Relaxed structures from a DFT study of F on C's site at the C core of the 90° Shockley partial in SiC (F-43m)

They can include metastable forms and reference structures, such as a clean host or a free molecule. Learned potentials proposed many of the starting structures, and made any amorphous part.

The defect in the dipole's cell (C287FSi288, charge +1), relaxed in r2SCAN:
576
Lattice="15.0888 -15.1411 0.0158 16.9147 15.1411 -0.0209 0 0 12.3218" pbc="T T T"
Si 17.46 -12.288 0.011
C 12.058 -10.412 0.01
Si 13.84 -9.777 0.009
C 8.451 -7.881 0.018
C 13.826 -7.882 0.006
Si 15.61 -7.255 0.006
C 15.645 -5.363 0.005
C 20.925 -5.386 0.006
Si 22.694 -4.789 0.022
Si 6.603 -4.698 0.01
Si 17.432 -4.736 0.003
C 22.751 -2.904 0.024
C 27.838 -2.909 0.009
C 6.522 -2.81 0.006
C 17.539 -2.846 0.001
Si 2.871 -2.205 0.011
Si 14.036 -2.195 0.002
C 2.613 -0.318 0.032
C 14.299 -0.308 0.003
Si 0.811 0.321 0.004
Si 6.05 0.352 0.016
C 16.29 2.22 -0.002
C 27.27 2.162 0.005
Si 18.1 2.815 0.004
Si 29.047 2.834 -0.006
Si 12.833 2.904 -0.001
C 18.203 4.696 0.036
C 23.559 4.68 0.03
C 12.882 4.774 0.001
Si 19.992 5.326 0.029
Si 25.361 5.332 0.005
Si 14.645 5.389 0.005
C 9.33 7.239 -0.002
C 20.019 7.22 0.039
C 14.575 7.272 0.033
Si 11.084 7.855 0.022
Si 21.79 7.88 0.017
C 11.072 9.717 0.048
C 16.324 9.833 0.028
C 21.729 9.777 -0.003
Si 12.809 10.367 0.012
Si 18.121 10.394 -0.003
C 18.025 12.284 -0.019
Si 14.459 12.925 -0.014
Si 10.919 0.503 0.137
Si 23.552 2.753 0.066
Si 24.518 -2.322 0.169
Si 16.221 8.019 0.184
C 25.054 -0.498 0.604
Si 8.816 0.503 1.165
C 26.587 -0.487 1.317
C 9.411 -2.732 1.448
C 13.055 -12.932 1.547
C 14.741 -10.406 1.548
C 20.031 -10.373 1.53
Si 16.508 -9.773 1.547
C 11.135 -7.884 1.547
C 16.492 -7.886 1.545
C 21.771 -7.887 1.538
Si 12.934 -7.252 1.548
Si 18.261 -7.254 1.544
C 12.968 -5.35 1.547
C 18.291 -5.372 1.543
C 7.552 -5.299 1.547
Si 20.064 -4.758 1.545
Si 9.371 -4.66 1.508
Si 14.774 -4.729 1.546
C 20.149 -2.874 1.54
C 14.88 -2.834 1.547
Si 16.697 -2.205 1.539
Si 11.341 -2.15 1.526
C 22.173 -0.386 1.49
C 16.94 -0.316 1.526
Si 18.768 0.299 1.502
Si 30.173 0.318 1.512
C 3.261 2.223 1.532
C 13.654 2.225 1.54
C 18.975 2.184 1.537
C 8.452 2.317 1.465
Si 20.811 2.789 1.541
Si 4.984 2.898 1.516
Si 10.203 2.945 1.524
Si 15.431 2.851 1.541
C 15.503 4.744 1.541
C 26.25 4.669 1.54
C 10.222 4.795 1.536
Si 6.696 5.397 1.507
Si 11.989 5.381 1.544
Si 17.282 5.355 1.534
C 17.283 7.267 1.498
Si 19.087 7.892 1.534
C 19.037 9.78 1.535
Si 20.824 10.427 1.536
C 15.358 12.307 1.534
Si 17.107 12.933 1.524
C 16.887 14.821 1.518
Si 14.817 -12.294 1.55
Si 11.138 -9.801 1.552
Si 23.537 -7.296 1.551
Si 7.56 -7.231 1.563
C 23.536 -5.448 1.559
Si 25.28 -4.835 1.626
C 3.822 -2.82 1.555
Si 21.922 -2.277 1.554
Si 26.957 -2.321 1.557
Si 5.61 -2.148 1.568
C 5.335 -0.263 1.614
C 11.76 -0.296 1.588
Si 3.48 0.338 1.563
Si 13.504 0.331 1.558
Si 26.274 2.731 1.552
C 20.873 4.692 1.559
Si 22.675 5.322 1.575
C 11.961 7.246 1.565
C 22.687 7.246 1.558
Si 13.695 7.887 1.579
C 13.695 9.763 1.559
Si 15.431 10.443 1.571
C 25.258 -2.992 1.715
C 24.39 2.106 1.657
Si 23.92 0.232 1.869
C 9.096 -0.277 2.893
Si 8.604 -2.104 3.021
C 29.274 -0.325 3.013
Si 21.344 0.26 3.021
Si 27.399 0.273 2.964
Si 7.58 2.943 3.014
C 7.58 4.798 3.042
C 15.716 -12.928 3.089
Si 17.467 -12.289 3.092
C 12.056 -10.419 3.088
C 17.397 -10.406 3.087
Si 13.839 -9.781 3.087
Si 19.15 -9.765 3.081
C 8.452 -7.883 3.099
C 13.827 -7.886 3.086
C 19.13 -7.892 3.082
Si 15.61 -7.256 3.085
Si 20.89 -7.279 3.08
Si 10.245 -7.229 3.085
C 15.646 -5.366 3.084
C 20.9 -5.421 3.084
C 10.26 -5.301 3.071
Si 22.662 -4.849 3.092
Si 12.084 -4.702 3.087
Si 17.431 -4.737 3.083
Si 6.656 -4.638 3.093
C 22.673 -3.023 3.089
C 27.84 -2.893 3.105
C 12.167 -2.803 3.096
C 17.535 -2.848 3.08
C 6.646 -2.672 3.091
Si 2.867 -2.2 3.089
Si 14.026 -2.19 3.09
Si 19.326 -2.231 3.079
C 2.623 -0.311 3.088
C 14.3 -0.304 3.111
C 19.551 -0.343 3.06
Si 0.824 0.323 3.071
Si 10.868 0.347 3.091
Si 16.107 0.323 3.085
C 21.669 2.147 3.101
C 11.019 2.239 3.059
C 16.291 2.216 3.077
C 27.247 2.168 3.065
C 5.824 2.346 3.067
Si 18.094 2.836 3.072
Si 29.036 2.824 3.06
Si 12.792 2.855 3.076
C 12.849 4.739 3.083
C 18.164 4.741 3.076
C 23.559 4.678 3.133
Si 25.363 5.329 3.089
Si 9.341 5.397 3.073
Si 14.618 5.363 3.083
Si 19.968 5.351 3.083
C 14.62 7.25 3.087
C 9.327 7.251 3.085
C 19.974 7.259 3.078
Si 11.086 7.851 3.109
Si 16.381 7.894 3.091
Si 21.779 7.902 3.085
C 11.078 9.703 3.132
C 16.352 9.778 3.08
C 21.762 9.825 3.075
Si 12.806 10.372 3.102
Si 18.123 10.409 3.075
C 18.022 12.293 3.064
Si 14.453 12.936 3.063
Si 6.016 0.496 3.215
Si 23.543 2.754 3.188
Si 24.351 -2.347 3.266
C 23.843 -0.514 3.732
Si 8.109 0.508 4.251
C 22.307 -0.509 4.406
C 26.731 -0.374 4.548
C 8.441 2.318 4.55
C 13.041 -12.933 4.623
Si 14.812 -12.298 4.628
C 14.738 -10.409 4.629
C 20.03 -10.369 4.63
Si 11.157 -9.778 4.629
Si 16.506 -9.776 4.627
C 11.147 -7.871 4.623
C 16.489 -7.889 4.626
C 21.771 -7.885 4.621
Si 18.258 -7.258 4.623
Si 23.534 -7.286 4.638
Si 7.551 -7.232 4.637
Si 12.941 -7.247 4.625
C 12.974 -5.35 4.622
C 18.286 -5.379 4.624
C 23.535 -5.431 4.645
C 7.551 -5.302 4.633
Si 20.058 -4.773 4.623
Si 9.368 -4.662 4.623
Si 14.777 -4.729 4.624
C 20.135 -2.9 4.621
C 3.806 -2.836 4.624
C 14.887 -2.839 4.624
C 9.404 -2.734 4.619
Si 21.904 -2.335 4.612
Si 26.948 -2.262 4.632
Si 16.699 -2.205 4.621
Si 5.576 -2.148 4.628
C 16.942 -0.317 4.621
Si 3.42 0.332 4.647
Si 13.439 0.34 4.647
Si 18.746 0.31 4.603
Si 30.152 0.319 4.571
C 3.255 2.224 4.622
C 13.64 2.225 4.62
C 18.955 2.206 4.616
Si 15.426 2.846 4.617
Si 20.785 2.813 4.621
Si 26.345 2.81 4.637
Si 4.98 2.905 4.62
Si 10.196 2.9 4.598
C 15.496 4.739 4.621
C 20.847 4.716 4.627
C 26.289 4.713 4.622
C 10.217 4.767 4.609
Si 22.658 5.337 4.649
Si 6.698 5.396 4.593
Si 11.981 5.371 4.626
Si 17.278 5.36 4.619
C 11.978 7.238 4.638
C 17.289 7.256 4.62
C 22.666 7.256 4.63
Si 13.733 7.875 4.627
Si 19.076 7.886 4.62
C 13.706 9.748 4.628
C 19.034 9.777 4.614
Si 15.449 10.407 4.616
Si 20.817 10.42 4.614
C 15.363 12.293 4.602
Si 17.107 12.935 4.602
C 16.887 14.824 4.584
Si 25.286 -4.822 4.683
C 25.271 -2.972 4.739
Si 11.298 -2.153 4.651
C 5.164 -0.287 4.682
C 11.579 -0.267 4.694
C 24.565 2.141 4.74
Si 24.987 0.26 4.952
C 7.827 -0.286 5.962
Si 21.518 0.251 6.046
Si 8.321 -2.139 6.094
C 19.639 -0.346 6.099
C 29.357 -0.329 6.124
Si 27.564 0.272 6.081
C 21.701 2.148 6.133
C 5.876 2.252 6.145
Si 7.589 2.93 6.102
C 7.579 4.786 6.128
Si 9.342 5.384 6.148
C 18.027 12.296 6.147
Si 14.459 12.926 6.136
C 15.71 -12.928 6.171
Si 17.46 -12.288 6.173
C 12.059 -10.412 6.171
C 17.396 -10.401 6.168
Si 13.841 -9.777 6.171
Si 19.148 -9.747 6.163
C 8.452 -7.881 6.174
C 13.827 -7.882 6.168
C 19.135 -7.874 6.164
Si 15.61 -7.255 6.167
Si 20.901 -7.259 6.162
Si 10.249 -7.238 6.163
C 15.645 -5.363 6.166
C 20.924 -5.386 6.167
C 10.274 -5.326 6.151
Si 22.693 -4.79 6.184
Si 6.604 -4.696 6.172
Si 12.093 -4.713 6.162
Si 17.432 -4.736 6.164
C 22.75 -2.905 6.185
C 27.837 -2.907 6.165
C 6.524 -2.806 6.167
C 12.197 -2.821 6.161
C 17.539 -2.846 6.161
Si 2.874 -2.197 6.172
Si 14.035 -2.196 6.163
Si 19.338 -2.228 6.151
C 2.615 -0.313 6.193
C 14.297 -0.311 6.164
Si 0.811 0.322 6.165
Si 16.096 0.322 6.152
Si 6.051 0.357 6.178
C 16.283 2.215 6.159
C 27.271 2.162 6.166
C 11.075 2.347 6.154
Si 18.087 2.838 6.155
Si 23.554 2.753 6.223
Si 29.047 2.834 6.155
Si 12.827 2.899 6.161
C 18.159 4.739 6.163
C 23.563 4.679 6.185
C 12.87 4.768 6.167
Si 19.962 5.348 6.164
Si 25.363 5.332 6.163
Si 14.629 5.378 6.162
C 9.328 7.24 6.155
C 19.964 7.248 6.165
C 14.628 7.26 6.165
Si 11.082 7.855 6.173
Si 16.386 7.899 6.151
Si 21.764 7.885 6.168
C 11.069 9.718 6.205
C 16.355 9.782 6.154
C 21.731 9.785 6.158
Si 12.807 10.369 6.159
Si 18.127 10.411 6.152
Si 24.516 -2.322 6.33
Si 10.916 0.501 6.298
C 25.054 -0.498 6.764
Si 8.816 0.503 7.327
C 26.587 -0.487 7.477
C 9.411 -2.732 7.61
C 22.173 -0.386 7.649
C 8.452 2.317 7.627
C 13.055 -12.932 7.708
Si 14.817 -12.294 7.711
C 14.741 -10.406 7.71
C 20.031 -10.373 7.692
Si 11.138 -9.801 7.713
Si 16.508 -9.773 7.708
C 11.135 -7.884 7.707
C 16.492 -7.886 7.707
C 21.771 -7.887 7.699
Si 12.934 -7.252 7.709
Si 18.261 -7.254 7.705
Si 23.537 -7.296 7.71
Si 7.56 -7.231 7.715
C 12.968 -5.35 7.708
C 18.291 -5.372 7.704
C 23.536 -5.448 7.72
C 7.552 -5.299 7.708
Si 20.064 -4.758 7.706
Si 9.371 -4.659 7.669
Si 14.774 -4.729 7.707
C 20.149 -2.874 7.7
C 3.822 -2.82 7.717
C 14.88 -2.834 7.709
Si 21.922 -2.277 7.714
Si 26.956 -2.321 7.714
Si 16.697 -2.205 7.7
Si 5.61 -2.149 7.729
Si 11.341 -2.15 7.688
C 16.94 -0.316 7.687
Si 3.481 0.338 7.726
Si 13.504 0.331 7.719
Si 18.768 0.298 7.654
Si 30.173 0.318 7.671
C 3.261 2.223 7.695
C 13.654 2.225 7.702
C 18.975 2.184 7.679
Si 26.274 2.731 7.712
Si 20.811 2.789 7.686
Si 4.984 2.898 7.678
Si 10.203 2.945 7.686
Si 15.431 2.85 7.701
C 15.503 4.744 7.704
C 20.873 4.692 7.687
C 26.25 4.669 7.699
C 10.222 4.795 7.701
Si 22.675 5.322 7.721
Si 6.696 5.397 7.669
Si 11.988 5.381 7.705
Si 17.282 5.354 7.708
C 11.961 7.246 7.709
C 22.688 7.246 7.701
C 17.283 7.266 7.745
Si 13.696 7.886 7.676
Si 19.087 7.891 7.708
C 13.695 9.763 7.699
C 19.037 9.78 7.698
Si 15.431 10.442 7.665
Si 20.824 10.427 7.696
C 15.358 12.306 7.675
Si 17.107 12.933 7.684
C 16.887 14.821 7.681
Si 25.28 -4.835 7.784
C 5.336 -0.263 7.774
C 11.76 -0.296 7.75
C 24.39 2.106 7.816
C 25.258 -2.993 7.875
Si 23.92 0.232 8.029
C 9.096 -0.277 9.055
Si 27.399 0.272 9.124
Si 16.217 8.01 9.061
C 12.055 -10.42 9.25
C 17.396 -10.406 9.248
Si 13.838 -9.781 9.248
Si 19.15 -9.765 9.242
C 13.826 -7.886 9.247
C 19.13 -7.892 9.244
Si 15.61 -7.257 9.246
Si 20.891 -7.278 9.241
Si 10.244 -7.229 9.245
C 15.646 -5.366 9.245
C 20.901 -5.421 9.246
C 10.26 -5.3 9.232
Si 12.084 -4.702 9.248
Si 17.431 -4.737 9.244
C 17.536 -2.849 9.241
Si 19.326 -2.23 9.238
Si 8.604 -2.104 9.183
C 2.621 -0.317 9.249
C 19.55 -0.342 9.216
C 29.274 -0.327 9.171
Si 0.823 0.323 9.232
Si 16.109 0.325 9.247
Si 21.344 0.262 9.179
C 11.024 2.241 9.222
C 16.298 2.22 9.238
C 27.246 2.168 9.226
C 5.824 2.344 9.23
Si 18.107 2.812 9.223
Si 29.036 2.823 9.221
Si 7.58 2.942 9.176
Si 12.799 2.86 9.238
C 12.861 4.745 9.248
C 18.21 4.696 9.202
C 7.58 4.797 9.203
Si 19.999 5.329 9.219
Si 25.362 5.329 9.247
Si 9.34 5.397 9.235
Si 14.633 5.374 9.24
C 20.03 7.231 9.204
C 9.328 7.25 9.243
C 14.569 7.26 9.219
Si 21.806 7.897 9.235
C 16.321 9.827 9.206
C 21.76 9.816 9.236
Si 12.808 10.371 9.249
Si 18.118 10.391 9.231
C 18.02 12.281 9.229
Si 14.453 12.934 9.214
C 15.716 -12.928 9.25
Si 17.466 -12.289 9.254
C 8.451 -7.883 9.256
Si 22.664 -4.848 9.253
Si 6.655 -4.64 9.255
C 22.674 -3.022 9.25
C 27.841 -2.895 9.262
C 12.167 -2.802 9.257
C 6.643 -2.676 9.253
Si 2.863 -2.208 9.25
Si 14.027 -2.188 9.252
C 14.302 -0.302 9.272
Si 10.87 0.349 9.253
C 21.667 2.15 9.255
Si 23.541 2.755 9.345
C 23.556 4.679 9.288
Si 11.088 7.851 9.26
C 11.081 9.702 9.288
Si 24.352 -2.347 9.427
Si 6.014 0.492 9.378
C 23.844 -0.514 9.892
Si 8.108 0.507 10.413
C 22.306 -0.506 10.566
C 26.732 -0.376 10.709
Si 30.152 0.315 10.732
C 8.443 2.317 10.711
C 16.888 14.822 10.745
C 13.04 -12.936 10.783
Si 14.811 -12.299 10.789
C 14.737 -10.41 10.79
C 20.03 -10.37 10.791
Si 11.155 -9.778 10.79
Si 16.506 -9.776 10.788
C 11.145 -7.871 10.784
C 16.489 -7.889 10.787
C 21.773 -7.885 10.782
Si 18.258 -7.258 10.784
Si 23.537 -7.286 10.799
Si 7.558 -7.233 10.798
Si 12.94 -7.247 10.786
C 12.974 -5.35 10.783
C 18.286 -5.378 10.785
C 23.539 -5.431 10.806
C 7.552 -5.303 10.794
Si 20.058 -4.771 10.784
Si 25.291 -4.824 10.844
Si 9.369 -4.662 10.784
Si 14.777 -4.729 10.785
C 3.791 -2.862 10.785
C 20.135 -2.898 10.782
C 14.887 -2.838 10.785
C 9.405 -2.733 10.781
Si 21.904 -2.333 10.772
Si 26.952 -2.265 10.793
Si 5.569 -2.162 10.789
Si 16.7 -2.206 10.782
Si 11.3 -2.15 10.812
C 5.159 -0.299 10.843
C 16.943 -0.317 10.782
Si 3.417 0.327 10.807
Si 13.447 0.35 10.808
Si 18.749 0.304 10.764
C 3.255 2.221 10.783
C 13.659 2.243 10.781
C 18.961 2.195 10.778
Si 20.789 2.808 10.782
Si 26.343 2.81 10.798
Si 4.979 2.903 10.781
Si 10.198 2.9 10.759
Si 15.454 2.874 10.778
C 20.855 4.711 10.788
C 26.285 4.713 10.783
C 10.219 4.768 10.77
C 15.566 4.808 10.782
Si 17.445 5.306 10.778
Si 22.664 5.335 10.81
Si 6.697 5.395 10.754
Si 11.984 5.372 10.787
C 11.968 7.239 10.799
C 22.679 7.254 10.791
Si 19.186 7.745 10.78
F 16.618 7.767 10.783
Si 13.704 7.886 10.788
C 18.991 9.687 10.775
C 13.7 9.753 10.788
Si 15.428 10.434 10.777
Si 20.8 10.381 10.775
C 15.358 12.304 10.763
Si 17.108 12.932 10.763
C 25.274 -2.973 10.9
C 11.584 -0.262 10.855
C 24.562 2.142 10.901
Si 24.987 0.26 11.114
C 7.826 -0.288 12.123
Si 21.517 0.252 12.21
Si 27.564 0.27 12.243
C 15.71 -12.929 12.331
C 17.396 -10.401 12.329
Si 19.148 -9.747 12.323
C 19.135 -7.874 12.324
Si 20.902 -7.259 12.323
Si 10.249 -7.238 12.326
C 10.275 -5.326 12.312
Si 12.094 -4.713 12.323
C 12.198 -2.82 12.322
Si 19.338 -2.227 12.314
Si 8.32 -2.14 12.254
C 19.638 -0.345 12.264
C 29.357 -0.331 12.288
Si 16.097 0.324 12.312
C 5.875 2.248 12.304
C 21.699 2.151 12.3
C 11.08 2.35 12.314
Si 7.589 2.929 12.262
C 7.579 4.785 12.288
Si 9.342 5.384 12.308
